First-principles data

crystal & symmetry & case & method & remark & formation energy [eV per atom] & measured \\
\hline
CeOBiS$_{2}$ & P4/nmm, tetragonal & - & PBEsol & - & -1.7 & - \\
SnMgN$_{2}$ & Pna2$_{1}$, orthorhombic & - & PET-OMAD-S (machine-learned potential) & - & -0.5 & - \\
IrCoNi2Al4 & I4mm & - & PET-OMat-S (machine-learned potential) & - & -0.7 & - \\
CsCl-type AlY & - & - & r²SCAN & - & -0.5 & - \\
Ni$_{4}$Sn$_{2}$SeS$_{5}$ & Cm, monoclinic & - & r²SCAN & - & -0.4 & - \\
Cd$_{3}$ZnPd$_{20}$ & I4/mmm, tetragonal & - & PBEsol & - & -0.1 & - \\
BiPtCe & F$\bar{4}$3m, cubic & - & PET-OMat-S (machine-learned potential) & - & -0.9 & - \\
PtCo$_{5}$Fe$_{2}$ & R3m, rhombohedral & - & PET-OMat-S (machine-learned potential) & - & 0.1 & - \\
Al$_{2}$Co$_{4}$SiGe$_{3}$ & Cm, monoclinic & - & PET-OMat-S (machine-learned potential) & - & -0.3 & - \\
HfZrTiPtAu2Al3 & Pm & - & r²SCAN & - & -0.8 & - \\
Al$_{2}$TiSr$_{2}$BaO$_{9}$ & P$\bar{3}$m1, trigonal & - & PBEsol & - & -2.9 & - \\
HgO & P3$_{2}$21, trigonal & - & r2SCAN+rVV10 & - & -0.4 & formation enthalpy = -89.54 kJ/mol, or -0.464 eV/atom (red hexagonal) \\
SnIn$_{3}$Pt$_{2}$Ca$_{2}$ & Cm, monoclinic & - & HSE06 & - & -0.8 & - \\
Ni$_{2}$VNb$_{5}$ & P$\bar{4}$m2, tetragonal & - & HSE06 & - & 0.0 & - \\
delafossite GaCuO$_{2}$ & R$\bar{3}$m, rhombohedral & - & LDA & doubtful: it includes the strain energy of another functional's geometry & -1.5 & - \\
Bi2In3SbTe9 & Cm & sheet, 1 layer & PET-MAD-S 1.6 (machine-learned potential) & doubtful: it includes the strain energy of another functional's geometry & -0.3 & - \\
CoAuF$_{6}$ & P$\bar{1}$, triclinic & two-dimensional (2D) nanosheet, 1 layer thick & rMS-RPBEl & doubtful: it includes the strain energy of another functional's geometry & -1.2 & - \\
GaIrO$_{4}$ & I4$_{1}$md, tetragonal & - & r²SCAN & - & -1.3 & - \\
Pb$_{2}$GeO$_{4}$ & Pmc2$_{1}$, orthorhombic & - & MACE-MPA-0 (machine-learned potential) & doubtful: it relaxed to a cell whose proportions differ from the given one's by over 8% & -1.2 & - \\
Ag$_{3}$Ti$_{2}$ & P4/nmm, tetragonal & - & r²SCAN & - & 0.0 & - \\
CoFe$_{2}$B$_{2}$ & P4/mbm, tetragonal & - & PBEsol & - & -0.3 & - \\
Zr4Ir4Si3Ge & Pm & - & r2SCAN+rVV10 & - & -1.2 & - \\
Ga$_{4}$NiCoBa$_{2}$ & P$\bar{1}$, triclinic & - & HSE06 & doubtful: it includes the strain energy of another functional's geometry & -0.3 & - \\
Hg$_{2}$BeTe$_{3}$ & Cmc2$_{1}$, orthorhombic & - & PBEsol & - & -0.2 & - \\